crystal, case, theory, remark, O K-edge XAS peak cross-section (1st of 2 peaks) [Mb], maximum cross-section σ_max of O K-edge absorption peak 2 of 2 [Mb]
InGaZnO4 with an amorphous structure, "O atom (neighbours Ga at 1.90 Å (which has 4 O), In at 2.18 Å (5 O), In at 2.23 Å (6 O), In at 2.56 Å (6 O)), non-defective cell, melt-quench realization 5, spectrum broadened by 1 eV, photon energies calibrated using the experimental ZnO peak", LAK with a full core hole on r2SCAN geometries, not checked against measurements; a learned potential made the glass, 1.29, 0.67